DFT results

PBE predicts that Co2P in Fm-3m (on the lattice of Ir2P) has a mean NN distance of 2.420 Å and an average nearest-neighbor distance at the 4-coordinate Co site of 2.420 Å.